First-principles data

r²SCAN run on AgCu8 (R-3), (0001) surface plane, 18.8 Å film finished: specific surface energy = 1.6 J m-2
r²SCAN run on PdSn (P6_3/mmc), (11-20) surface plane, 4.1 Å film finished: specific surface energy = 1.0 J m-2
HSE06 run on Ti3V2N4 (C2/m), (001) surface plane, 18.6 Å film (remark: doubtful: it includes the strain energy of another functional's geometry) finished: specific surface energy = 2.8 J m-2
r²SCAN run on LaPtBi (P6_3mc), (11-20) surface plane, 4.7 Å film finished: specific surface energy = 0.7 J m-2
r²SCAN run on A15 Fe, (001) surface plane, 7.2 Å film finished: specific surface energy = 2.4 J m-2; vs lab value: Fe (phase not stated): mean surface energy = 1.915 J/m² (at high temperature, zero creep)
HSE06 run on Sc2AlNbO7 (Cm), (010) surface, 13.3 Å film finished: specific surface energy = 1.2 J m-2
PET-OMat-S (machine-learned potential) run on Pt4Cu3Al (C2/m), (100) surface plane, 3.9 Å film finished: specific surface energy = 1.7 J m-2
HSE06 run on Cs2TiBr5I (I4mm), (100) surface plane, 7.7 Å film finished: specific surface energy = 0.1 J m-2
PBEsol run on Sr3SeTe2 (Immm), (001) surface plane, 20.6 Å film finished: specific surface energy = 0.6 J m-2
EAM (force field) run on WPt4 (I4/m), (110) surface plane, 4.4 Å film finished: specific surface energy = 2.3 J m-2
MACE-MPA-0 (machine-learned potential) run on InGaTe3 (P21/c), (001) surface, 5.5 Å film finished: specific surface energy = 0.1 J m-2
r2SCAN+D3(BJ)-ATM run on Ag3Cu (R-3m), (11-20) surface plane, 7.0 Å film finished: specific surface energy = 1.3 J m-2
PET-OMat-S (machine-learned potential) run on trirutile NiSb2O6, (100) surface plane, 4.7 Å film finished: specific surface energy = 1.2 J m-2
r2SCAN+rVV10 run on Ga3NP2 (Imm2), (010) surface, 16.4 Å film finished: specific surface energy = 1.1 J m-2
PBEsol run on Zr4CN (I41md), (110) surface, 5.4 Å film finished: specific surface energy = 2.4 J m-2
EAM (force field) run on Fe2Co (Fmmm), (001) surface plane, 11.9 Å film finished: specific surface energy = 1.5 J m-2
HSE06 run on ScV2B6 (P6/mmm), (10-10) surface plane, 18.1 Å film (remark: doubtful: it includes the strain energy of another functional's geometry) finished: specific surface energy = 4.2 J m-2
BEEF-vdW run on Ti3Cu2Al4 (C2/m), (010) surface, 8.5 Å film (remark: doubtful: it includes the strain energy of another functional's geometry) finished: specific surface energy = 1.8 J m-2
PBEsol run on Pd5AuIn6 (P2/m), (001) surface plane, 14.0 Å film finished: specific surface energy = 0.9 J m-2
PBEsol run on ZrTa3Ga2 (Fmm2), (110) surface, 4.5 Å film finished: specific surface energy = 2.2 J m-2
r2SCAN+SOC run on La3SnSb2 (Immm), (010) surface plane, 9.7 Å film finished: specific surface energy = 0.6 J m-2
HISS run on Mg2SeTe (P3m1), (11-20) surface plane, 13.2 Å film (remark: doubtful: it includes the strain energy of another functional's geometry) finished: specific surface energy = 0.4 J m-2
r²SCAN run on Fe3Co (P4/nmm), (100) surface plane, 5.6 Å film finished: specific surface energy = 2.8 J m-2
mBEEF run on MgNi2Al (P4/mmm), (110) surface plane, 4.1 Å film (remark: doubtful: it includes the strain energy of another functional's geometry) finished: specific surface energy = 1.6 J m-2